[MACE-MPA-0 (machine-learned potential)] Fe5Pt4Ni (space group Pmmm, No. 47): volume per atom = 14 Å³/atom
[r2SCAN+D3(BJ)] C8H8N2O2 (space group C2/c, No. 15), at 1.5 GPa (remark: without LO-TO splitting): ω_max(Γ) = 3223 cm-1
[DFT-PBEsol] In5Sn3 (space group P4/mmm): calculated energy gap = 0.0 eV
[DFT-HSE06] rhombohedral In2O3, +4.5% shear strain between [1-100] and [11-20] (remark: doubtful): direction-averaged hole mass m_h (harmonic mean) = 1.485 mₑ
[DFT-PBEsol] ordered Hf2In0.5Ga0.5 (space group Cmmm, No. 65): N(E) within ~0.2 eV of E_F = 0.430 states/eV per atom
[DFT-r2SCAN] Sr2FeWSe6 (space group Fm-3m, No. 225): N(E) within ~0.2 eV of E_F = 0.500 states/eV per atom, spin polarization around the Fermi energy = -64.34 %, largest local spin magnetic moment μ_spin = 3.562 μ_B
[DFT-r2SCAN] LiBGeS4 (space group I-4, No. 82), I-4 order with 78% unlike pairs: volume per atom = 19 Å³/atom
[DFT-PBEsol] Cd3PtGa3Ge2 (space group P-62m): volume per atom = 19 Å³/atom
[DFT-r2SCAN] GaAlBAs3 (space group Cm, No. 8): polycrystalline P-wave velocity = 5.990 km s⁻¹, S-wave velocity of the polycrystalline material = 3.587 km s⁻¹, θ_D from elastic constants = 438.9 K
[DFT-r2SCAN] FeIr3 (space group Pm-3m, No. 221), -0.8% uniaxial strain along [001]: volume per atom = 14 Å³/atom
[PET-OMat-S (machine-learned potential)] ordered HfZrCSe0.5S0.5 (space group P-6m2, No. 187), P-6m2 order with 37% unlike pairs: energy relative to the P-6m2 ordering with 32% unlike pairs = 1.615 meV per atom
[SevenNet-0+D3(BJ) (machine-learned potential)] Cs2CdS2 (space group Ibam, No. 72): incompressibility = 21 GPa
[PET-MAD-S 1.6 (machine-learned potential)] B6P3AsSb2 (space group P3m1, No. 156): lowest zone-centre optic mode frequency (negative when imaginary) = 70.70 cm-1
[DFT-r2SCAN] Pt3ZnSb2 (space group Cmcm, No. 63), on the lattice of Pt3BiSb2: N(E) within ~0.4 eV of E_F = 0.392 states/eV per atom
[rev-vdW-DF2] ordered GaSe0.75S0.25 (space group P63mc, No. 186), +2.4% uniaxial strain along [1-100]: calculated smallest direct gap = 0.623 eV
[DFT-PBEsol] Ta2Nb2Ru5 (space group Immm): N(E) within ~0.2 eV of E_F = 0.811 states/eV per atom, arithmetic mean of the Voigt and Reuss shear moduli = 100.2 GPa, Hill-averaged Young's modulus = 266.4 GPa, Poisson's ratio (Hill) = 0.329, polycrystalline P-wave velocity = 5.567 km s⁻¹, S-wave velocity of the polycrystalline material = 2.808 km s⁻¹